{"formula": "Zn₂Cd₃Te₅", "sg": "No. 8", "case": "Pb incorporated on the Cd sublattice (site 3 of 3), 1 in 9", "xc": "GGA-PBEsol", "a-axis length [Å]": 7.739, "cell length b [Å]": 4.469, "c-axis lattice parameter [Å]": 18.84, "⟨d_NN⟩ (dopant site, 4-fold coordination) [Å]": 3.042, "relative variation of the volume per atom [%]": 1.998}
{"formula": "NiCoRh₂Sc₄", "sg": "No. 12", "xc": "r²SCAN", "a-axis length [Å]": 7.798, "cell length b [Å]": 4.489, "c-axis lattice parameter [Å]": 7.788, "volumetric mass density [g/cm3]": 6.513, "average distance from each atom to its closest neighbor [Å]": 2.736, "avg. distance from Ni to its 14 NNs [Å]": 2.938}